Calculated properties

With PET-OMat-S (machine-learned potential), we obtain for spinel CdY2Se4 a shear modulus (VRH average) of 17.75 GPa, an isotropic Young's modulus in the Voigt–Reuss–Hill (VRH) scheme of 47.74 GPa, a C11 of 68.35 GPa, a C12 of 42.81 GPa, a C44 of 22.13 GPa and a Poisson's ratio (Voigt–Reuss–Hill average) of 0.345.
Calculations on SnCdZn2O4 (space group P1) with SevenNet-l3i5 (machine-learned potential) yield a shear modulus (VRH average) of 23.31 GPa, an isotropic Young's modulus in the Voigt–Reuss–Hill (VRH) scheme of 64.34 GPa, a Poisson's ratio (Voigt–Reuss–Hill average) of 0.380, a longitudinal sound velocity vl (polycrystalline) of 4.501 km s⁻¹, a shear sound speed (polycrystalline) of 1.979 km s⁻¹ and a Debye temperature derived from elastic moduli of 270.6 K.
With GGA-PBE, we obtain for Sn5Ge3 (space group P-43m) a shear modulus (VRH average) of 25.71 GPa, an isotropic Young's modulus in the Voigt–Reuss–Hill (VRH) scheme of 64.28 GPa, a C11 of 67.47 GPa, a C12 of 30.55 GPa, a C44 of 32.11 GPa and a Poisson's ratio (Voigt–Reuss–Hill average) of 0.250.
Calculations on Al3PAsSb (space group Imm2) with PET-OMat-S (machine-learned potential) yield a shear modulus (VRH average) of 35.44 GPa, an isotropic Young's modulus in the Voigt–Reuss–Hill (VRH) scheme of 89.73 GPa, a Poisson's ratio (Voigt–Reuss–Hill average) of 0.266, a Vickers hardness predicted by an empirical model of 5.352 GPa, a longitudinal sound velocity vl (polycrystalline) of 5.661 km s⁻¹ and a shear sound speed (polycrystalline) of 3.198 km s⁻¹.
Calculations on WMoTe4 (space group P-6m2) with PBE+D3(BJ) yield a shear modulus (VRH average) of 40.76 GPa, an isotropic Young's modulus in the Voigt–Reuss–Hill (VRH) scheme of 95.48 GPa, a C11 of 138.8 GPa, a C12 of 26.90 GPa and a C13 of 15.36 GPa.
With PET-OMat-S (machine-learned potential), we obtain for TiCoNiSi6 (space group P3m1) a shear modulus (VRH average) of 63.94 GPa, an isotropic Young's modulus in the Voigt–Reuss–Hill (VRH) scheme of 165.8 GPa, a C11 of 211.3 GPa, a C12 of 117.6 GPa, a C13 of 79.07 GPa and a C33 of 246.2 GPa.
With PET-OMat-S (machine-learned potential), we obtain for Mo2W3N5 (space group P-6m2) a shear modulus (VRH average) of 130.2 GPa, an isotropic Young's modulus in the Voigt–Reuss–Hill (VRH) scheme of 347.8 GPa, a C11 of 576.0 GPa, a C12 of 210.1 GPa, a C13 of 255.0 GPa and a C33 of 580.3 GPa.
With PET-OMat-S (machine-learned potential), we obtain for Mg2Cd4S3Te3 (space group P3m1) a shear modulus (VRH average) of 14.30 GPa, an isotropic Young's modulus in the Voigt–Reuss–Hill (VRH) scheme of 38.47 GPa, a C11 of 62.37 GPa, a C12 of 34.43 GPa, a C13 of 27.23 GPa and a C33 of 71.10 GPa.
With RPBE, we obtain for HgCdSeTe (space group R3m) (remark: doubtful) a shear modulus (VRH average) of 11.74 GPa, an isotropic Young's modulus in the Voigt–Reuss–Hill (VRH) scheme of 31.79 GPa, a C11 of 55.20 GPa, a C12 of 28.94 GPa, a C13 of 24.44 GPa and a C33 of 60.49 GPa.
With PET-OMat-S+D3(BJ) (machine-learned potential), we obtain for CuGaW2O8 (space group P2) a shear modulus (VRH average) of 70.04 GPa, an isotropic Young's modulus in the Voigt–Reuss–Hill (VRH) scheme of 183.1 GPa, a Poisson's ratio (Voigt–Reuss–Hill average) of 0.307, a longitudinal sound velocity vl (polycrystalline) of 5.649 km s⁻¹, a shear sound speed (polycrystalline) of 2.979 km s⁻¹ and a Debye temperature derived from elastic moduli of 445.5 K.
Calculations on Sb (space group P63/mmc) with DFT-LDA yield a shear modulus (VRH average) of 20.51 GPa, an isotropic Young's modulus in the Voigt–Reuss–Hill (VRH) scheme of 55.15 GPa, a relative energy vs. the R-3m polymorph of 157.0 meV/atom, a Poisson's ratio (Voigt–Reuss–Hill average) of 0.344, a longitudinal sound velocity vl (polycrystalline) of 3.522 km s⁻¹ and a shear sound speed (polycrystalline) of 1.716 km s⁻¹. In the lab, Sb (R-3m) shows a shear modulus of 20.6 GPa and a Young's modulus of 77.9 GPa (298 K). In the lab, Sb (rhombohedral, R-3m) shows a Poisson's ratio of 0.33 (polycrystal, derived from measured elastic moduli) and a longitudinal speed of sound of 3140 m/s (293 K). In the lab, Sb (α-As type, R-3m) shows a transverse speed of sound of 1800 m/s, or 1.8 km/s.
With PET-OMAD-S (machine-learned potential), we obtain for Cd6SSe2Te3 (space group C2) a shear modulus (VRH average) of 26.65 GPa and an isotropic Young's modulus in the Voigt–Reuss–Hill (VRH) scheme of 69.78 GPa.